DFT results

5-layer stack of InSe in AbbA BccB AbbA CaaC AbbA stacking, registry given bottom first, anions in caps by HSE06 on r²SCAN+rVV10 geometries (remark: not checked against measurements) => change in average atomic-site electrostatic potential from layer 1 to layer 2 (numbered from the bottom up) 13.5 mV, change in average atomic-site electrostatic potential from layer 2 to layer 3 (numbered from the bottom up) 0.9 mV, change in average atomic-site electrostatic potential from layer 3 to layer 4 (numbered from the bottom up) -1.0 mV, change in average atomic-site electrostatic potential from layer 4 to layer 5 (numbered from the bottom up) -14.0 mV
6-layer stack of BN in Ab Bc Ab Ca Ab Bc stacking, registry given bottom first, anions in caps by rev-vdW-DF2 (remark: not checked against measurements) => change in average atomic-site electrostatic potential from layer 1 to layer 2 (numbered from the bottom up) 157.1 mV, change in average atomic-site electrostatic potential from layer 2 to layer 3 (numbered from the bottom up) -134.0 mV, change in average atomic-site electrostatic potential from layer 3 to layer 4 (numbered from the bottom up) -136.7 mV, change in average atomic-site electrostatic potential from layer 4 to layer 5 (numbered from the bottom up) 134.8 mV, change in average atomic-site electrostatic potential from layer 5 to layer 6 (numbered from the bottom up) 108.0 mV
stack of 6 MoS2 monolayers in AbA CaC AbA BcB AbA BcB order, registry given bottom first, anions in caps by rev-vdW-DF2 (remark: not checked against measurements) => change in average atomic-site electrostatic potential from layer 1 to layer 2 (numbered from the bottom up) 70.5 mV, change in average atomic-site electrostatic potential from layer 2 to layer 3 (numbered from the bottom up) -62.1 mV, change in average atomic-site electrostatic potential from layer 3 to layer 4 (numbered from the bottom up) -61.7 mV, change in average atomic-site electrostatic potential from layer 4 to layer 5 (numbered from the bottom up) 60.3 mV, change in average atomic-site electrostatic potential from layer 5 to layer 6 (numbered from the bottom up) -70.4 mV